First-principles data

Calculations on the (0001) surface of Au2Ga2Sn (space group P63/mmc) (12.8 Å film) with HSE06 hybrid DFT (remark: doubtful) yield a density of states within about 0.2 eV of the Fermi energy of 0.359 states/eV per atom.